Simulation summary

1. Ruddlesden-Popper Sr5Ti4O13 with 1 Sr replaced by La and 1 Ti replaced by Sc per 2 formula units, lowest-energy arrangement found, stress-free, in P1, axes from the undistorted RP structure with a ≤ b: PBEsol on r2SCAN+rVV10 geometries (remark: not checked against measurements) mean Born effective charge Z*aa of O -3.03 e, average O Born charge Z* parallel to b -3.05 e, mean Z*cc(O) -2.91 e
2. glassy Ga2O3, O atom (bonded to 3 Ga; 2.68 Å from the defect) at interstitial H (charge -1; as H on metal; nearest metals Ga at 1.7 Å, Ga at 1.9 Å, Ga at 2.8 Å, Ga at 3.2 Å and Ga at 3.3 Å): r2SCAN meta-GGA (remark: not checked against measurements; a learned potential made the glass; usually not the lowest form at this charge; without the cell's charged background, about 0.2 eV higher per unit of positive charge; with the core hole its sign may differ) O 1s BE shift (initial state only) vs. mean O BE of the defect-free film -0.18 eV, change in the atom's initial-state O 1s binding energy on introducing the defect -0.38 eV
3. SiHCl3* → SiHCl2* + Cl* on Si-terminated NiSi2(111) with 15.6 Si/nm² preadsorbed, 1.15 nm² surface supercell: rev-vdW-DF2 (remark: this method missed its lab check on clean surfaces' barriers; the saddle is mainly another motion than the bond's breaking) forward activation barrier from the adsorbed reactant 0.42 eV, saddle-point energy with respect to the gaseous reactant 0.07 eV, transition-state energy relative to that on the clean surface, both referenced to the gas phase -0.03 eV
4. MFM capacitor at V = 0 (film: Pca21 Hf0.5Zr0.5O2 (001), both electrodes: TiN (111) with Ti termination), 8 cation planes thick, ordered alloy, rock-salt TiN strained to fit the film, abrupt single-domain model, polarization counted from cubic fluorite, with Zr in place of all the outermost cations at its top interface, polarized away from the top interface, at the interface that the polarization points toward: r2SCAN+rVV10 (remark: not checked against measurements; the film became distorted at an interface; the film reconstructed here) interfacial O–Ti contact density (O in the film, Ti in the electrode) 22.7 per nm², shortest contact distance between film O and electrode Ti atoms 2.09 angstrom, mean interfacial bond length between film O and electrode Ti 2.18 angstrom, interfacial Hf–Ti contact density (Hf in the film, Ti in the electrode) 12.6 per nm², shortest contact distance between film Hf and electrode Ti atoms 2.86 angstrom, mean interfacial bond length between film Hf and electrode Ti 3.27 angstrom
5. gas-phase ligand exchange Ti(N(CH3)2)2Cl2 + Al(CH3)3 → Ti(N(CH3)2)(CH3)Cl2 + Al(N(CH3)2)(CH3)2: transition-state theory with Eckart tunneling on ωB97M-V//ωB97X-D3(BJ) (remark: not checked against measurements; overstated, as the saddle lies below the reactants) log10 k at 100 °C (high-pressure limit, k in cm³ molecule⁻¹ s⁻¹) -16.6, log10 k at 200 °C (high-pressure limit, k in cm³ molecule⁻¹ s⁻¹) -16.4, log10 k at 300 °C (high-pressure limit, k in cm³ molecule⁻¹ s⁻¹) -16.2, log10 k at 400 °C (high-pressure limit, k in cm³ molecule⁻¹ s⁻¹) -16.1
6. IGZO (P2/m), gallium–zinc complex (Ga_{Zn}–Zn_{Ga}), ordered-cation model, N↑ − N↓ equivalent to 1 μB at q = +1 and 0 μB at q = 0, q = 0 not in its lowest-energy configuration but a metastable one: r2SCAN meta-GGA (remark: one charge would lose its carrier to a band) total mass-weighted distortion ΔQ (+1/0) 1.01 amu^½ Å, peak atomic displacement for the +1/0 charge-state pair 0.07 angstrom
7. gas-phase dissociative ionization e⁻ + S(NHMe)(NEtMe) → S(NEtMe) + NHMe⁺ (rearranged) + 2 e⁻: PBE0-D3(BJ)//ωB97X-D3(BJ) (remark: not checked against measurements) thermodynamic threshold energy at 0 K 8.26 eV
8. monoclinic hafnium oxide (P2_1/c), carbon–vacancy complex (C_{O}–V_{O}), O sites: CN = 4 to Hf, d_avg = 2.20 Å, and CN = 3 to Hf, d_avg = 2.08 Å, M = 0 μB (q = 0), 1 μB (q = -1): DD-r2SCAN (remark: such values missed their lab check) photon energy of vertical emission on electron capture at charge 0, if radiative 0.54 eV, vertical photoionization energy for electron emission from charge state -1 2.72 eV